Crystal; Symmetry; Theory; Remark; Result
KO4PuSr; Cm; r2SCAN; -; ΔHf -2.8 eV per atom
Au2BaGaSn; P4/nmm; r2SCAN; -; "Au–Ga nearest-neighbor distance 2.60 Å; Au–Sn nearest-neighbor distance 2.88 Å; Ba–Au nearest-neighbor distance 3.51 Å"
Ag2Pd5Sc; I4/mmm; r2SCAN; -; "rigidity modulus 51.4 GPa; Young's modulus E 138 GPa; Poisson's ratio 0.34; mass per unit volume 10.4 g/cc; bulk modulus 147 GPa; universal elastic anisotropy (AU) 1.1"
La3S2Se; Immm; r²SCAN+rVV10; metallic, and in good metals electrons carry most of the heat; "Pugh's ductility index (B/G) 2.11; longitudinal sound velocity 4.79 km s⁻¹; transverse speed of sound 2.58 km s⁻¹; mean sound velocity vm 2.88 km s⁻¹; characteristic Debye temperature Θ 289 K; glass limit of κ_lat 0.63 W m⁻¹ K⁻¹"
ZrNiZn; P-62m; r2SCAN; -; "absorption cross section per unit volume of a small sphere in water from 400 to 700 nm 13 μm²/μm³; absorption cross section per unit volume of a small sphere in water from 700 to 1350 nm 5.5 μm²/μm³"
BiCuO8W2; P-1; r²SCAN shifted to the HSE06 gap; -; "RI (long-wavelength limit) 2.37; electronic dielectric constant 5.64; refractive index at a wavelength of 589 nm 2.56; birefringence in the long-wavelength limit 0.335; birefringence (λ = 589 nm) 0.484; direct absorption edge (α = 1 μm⁻¹) 2.56 eV"
manganese monoboride (MnB); Cmcm; r2SCAN; -; average interband ε₂ between 800 and 2500 nm 34
As4Cu4La3O2; I4/mmm; r2SCAN; -; "single-crystal elastic constant C11 170 GPa; single-crystal elastic constant C12 45.1 GPa; single-crystal elastic constant C13 66.9 GPa; single-crystal elastic constant C33 108 GPa; single-crystal elastic constant C44 41.5 GPa; single-crystal elastic constant C66 46.2 GPa"